bare, unpassivated (100) MgO, surface Mg atom (bonded to 5 O; level with the surface's top heavy atom; one of 16 alike)
functional: r2SCAN on r2SCAN+rVV10 geometries
Bader charge of Mg (ground state): 1.68 e
Bader charge of Mg (with the core hole, counting its charge): 2.25 e